Simulation summary

CsBa2TaO5 (Immm), on the lattice of RbBa2TaO5 / r²SCAN / static dielectric constant κ: 29.7
NaSr2AcSe4 (P2/m) / GGA-PBEsol / atomic volume: 29.7 Å^3/atom
YHf2N3 (I4/mmm) / HSE / bulk modulus K: 242 GPa
In2AuBi3 (Cm) / r²SCAN / ΘD (elastic): 139.5 K
InBiS3 (Cmc2_1) / optB88-vdW / directional harmonic mean hole mass ⟨1/mh*⟩⁻¹: 0.803 mₑ
BaAlF6 (Fm-3m) / SevenNet-l3i5 (machine-learned potential) / ΔEf: -3.24 eV/atom
CdSiN2 (I-42d), -2.25% biaxial strain in the (001) plane, other dimensions held / r²SCAN / calculated Eg (direct): 3.019 eV
ScFe (Pm-3m) / GGA-PBEsol / a-axis length: 3.087 Å / mass per unit volume: 5.690 g/cm^3 / ⟨dNN⟩: 2.673 Å / average nearest-neighbor distance around Fe (CN = 8): 2.673 Å
MgSc3Pt2 (P4/mmm) / optB88-vdW / ΔEf: -0.90 eV/atom
In2Ga2PAs3 (R3m) / GGA-PBEsol / lowest Γ-point phonon frequency excluding acoustic modes (imaginary reported as negative): 37.46 cm-1 / mean κ_lat (T = 300 K): 14.90 W/m-K / κ_lat ⊥ c at room temperature: 15.94 W/m-K / average κL at room temperature (isotopically pure): 14.99 W/m-K
AgIn2PS2 (I-4m2) / PET-MAD-S 1.6 (machine-learned potential) (remark: without LO-TO splitting) / highest-frequency Γ mode without LO–TO splitting: 326 cm-1
AcBr2I (Cmcm) / PBE0 / calculated energy band gap: 4.53 eV